At the r2SCAN meta-GGA level, BaHfSnTe₅ (P1̄) shows a mean atomic volume of 37.8 Å3/atom.
At the PET-MAD, harmonic, on a structure that the potential relaxed and DFT didn't level, Nb₄Ge₃ (Pbam) shows a lowest Γ-point optical phonon frequency from a machine-learned potential (negative if imaginary) of 61 1/cm, an ω_max(Γ) (MLIP, no LO-TO splitting) of 329 1/cm, a lowest cell-doubling zone-boundary phonon frequency (MLIP, imaginary modes shown as negative) of 33 1/cm, a frequency of the most unstable phonon mode with a machine-learned interatomic potential (negative, or 0 if all modes are stable) of 0 1/cm, an upper limit of the phonon spectrum predicted by an ML potential of 329 1/cm and an average phonon frequency from a machine-learning interatomic potential of 182 1/cm.
According to r2SCAN meta-GGA, MgMo₂N₄ (P6₃/mmc) has a ρ of 6.75 g/cm³ and a cohesive energy of 5.37 eV/atom.
According to r2SCAN meta-GGA, Ti₂RhCu₂Ge₂Si₂ (Pnma) has a ρ of 6.84 g/cm³, an energy relative to the most stable decomposition products of 138 meV atom⁻¹, a cohesive energy of 4.81 eV/atom and a total DOS at the Fermi energy of 0.36 per eV per atom.